{"formula": "zinc zirconate (ZnZrO₃)", "sg": "R3c", "xc": "hybrid DFT (HSE06)", "calculated band gap [eV]": 5.53}
{"formula": "NiHf6Te8", "sg": "R-3", "xc": "DFT (r2SCAN)", "calculated band gap [eV]": 0.00}
{"formula": "ordered Cs₀.₅K₁.₅SnCl₄", "sg": "P1", "xc": "hybrid DFT (HSE06)", "calculated band gap [eV]": 4.42}
{"formula": "Mg₂Sn₇As₂Te₈", "sg": "R-3m", "xc": "DFT (r2SCAN)", "calculated band gap [eV]": 0.00}
{"formula": "NaGdIn₁₁Al₃F₂₄", "sg": "Cmmm", "xc": "hybrid DFT (HSE06)", "calculated band gap [eV]": 3.03}
{"formula": "thallium aluminum sulfide (TlAlS₂)", "sg": "C2/c", "xc": "hybrid DFT (HSE06)", "calculated band gap [eV]": 2.53}
{"formula": "lead gallium oxide (PbGa₂O₄)", "sg": "Ama2", "xc": "hybrid DFT (HSE06)", "calculated band gap [eV]": 4.48}
{"formula": "Cu2MgSiTe3S", "sg": "Cm", "xc": "DD-RSH-CAM with spin-orbit coupling", "calculated band gap [eV]": 1.84}
{"formula": "Mg7Mn5Fe5Ge6O32", "sg": "P-1", "xc": "r2SCAN+U", "calculated band gap [eV]": 0.63}
{"formula": "Zn₂InAsTe₂", "sg": "Imm2", "xc": "hybrid DFT (HSE06)", "calculated band gap [eV]": 1.54}
{"formula": "K₃Er₂(PO₄)₃", "sg": "C2/c", "xc": "hybrid DFT (HSE06)", "remark": "4f levels left out", "calculated band gap [eV]": 6.91}
{"formula": "titanium nitrate (Ti(NO₃)₄)", "sg": "P2₁/c", "xc": "GW (G₀W₀@r2SCAN)", "calculated band gap [eV]": 6.10}
{"formula": "cesium gadolinium oxide (CsGdO₂)", "sg": "P6₃/mmc", "xc": "r2SCANh", "calculated band gap [eV]": 4.04}
{"formula": "RbZn₄SbTe₃O₁₆", "sg": "P2/m", "xc": "DFT (r2SCAN)", "calculated band gap [eV]": 1.38}
{"formula": "Y₄O₃N₂", "sg": "Cmcm", "xc": "hybrid DFT (HSE06)", "calculated band gap [eV]": 2.24}
{"formula": "Hf₂GeSeS₄", "sg": "R-3m", "xc": "hybrid DFT (HSE06)", "calculated band gap [eV]": 0.00}
{"formula": "Zn2ZrTiN4", "sg": "Pc", "xc": "DD-r2SCANH with spin-orbit coupling", "calculated band gap [eV]": 2.69}
{"formula": "ZnS", "sg": "P42/mnm", "measured": "ZnS (cubic, F-43m): band gap 3.8 eV (single crystal)", "xc": "hybrid DFT (HSE06)", "calculated band gap [eV]": 3.52}
{"formula": "MgAl2O4", "sg": "P213", "xc": "DFT (r2SCAN)", "calculated band gap [eV]": 5.77}
{"formula": "NaSrLaW3O12", "sg": "I-4", "xc": "hybrid DFT (HSE06)", "calculated band gap [eV]": 4.50}
{"formula": "calcite-type magnesium carbonate", "xc": "GW (G₀W₀@r2SCAN)", "calculated band gap [eV]": 9.16}
{"formula": "BiBeSiBO₆", "sg": "Pca2₁", "xc": "hybrid DFT (HSE06)", "calculated band gap [eV]": 5.35}
{"formula": "Cs3Ca2F7", "sg": "I4/mmm", "xc": "hybrid DFT (HSE06)", "calculated band gap [eV]": 8.47}
{"formula": "ordered In₂Se₂.₅S₀.₅", "sg": "C2/m", "xc": "r2SCANh", "calculated band gap [eV]": 0.46}
{"formula": "La₃ThO₆I", "sg": "C2/m", "xc": "hybrid DFT (HSE06)", "calculated band gap [eV]": 4.27}
{"formula": "CaSnGeO₅", "sg": "C2/c", "xc": "hybrid DFT (HSE06)", "calculated band gap [eV]": 4.53}
{"formula": "Cd4MnTeSe4", "sg": "I-4", "xc": "r2SCAN+rVV10", "calculated band gap [eV]": 0.89}
{"formula": "K2Ga6Sn7Sb4", "sg": "F-43m", "xc": "r2SCAN+rVV10", "calculated band gap [eV]": 0.20}
{"formula": "Ca2HfO4", "sg": "Pmc21", "xc": "hybrid DFT (HSE06)", "calculated band gap [eV]": 5.94}
{"formula": "NaLiSiB₃", "sg": "R-3m", "xc": "hybrid DFT (HSE06)", "calculated band gap [eV]": 2.00}
{"formula": "Cu₁₆Zn₇SnSi₈Te₁₆S₁₆", "sg": "P2", "xc": "r2SCANh", "calculated band gap [eV]": 1.56}
{"formula": "orthorhombic zirconium molybdate", "xc": "DFT (r2SCAN)", "calculated band gap [eV]": 3.62}